Computed values

## amorphous InGaZnO4, Ga atom (neighbours O at 1.84, 1.85, 1.88 and 1.88 Å; H at 2.18 Å; nearest metal Zn at 2.85 Å; 2.18 Å from the defect) at interstitial H (charge 0; as H on metal; nearest metals Zn at 1.7 Å, Ga at 2.2 Å, Zn at 2.8 Å, Ga at 2.8 Å and Ga at 3.0 Å)
r2SCAN results
remark: a learned potential made the glass; this form is never the stable one in HSE06
atomic s spin population ρs in the PAW sphere: -0.004 electrons
atomic p spin population (PAW sphere): -0.002 electrons
d contribution to the atomic spin moment inside the PAW sphere: 0.007 electrons